Computed values

GGA-PBEsol predicts that InAl₂N₂As (112̄0) in P3m1 (8.7-Å-thick slab) has a work function Φ of 4.40 eV.
r²SCAN predicts that the (110) surface of TiCu2Al in P4mm (10.3 Å film) has a work function Φ of 4.28 eV.
r²SCAN gives the (10-11) surface of SrAl2Si2 in P-3m1 (13.0 Å film) a work function Φ of 3.52 eV.
GGA-PBE gives HfTiCSi (100) in Pmn2₁ (9.1-Å-thick slab) a work function Φ of 3.34 eV.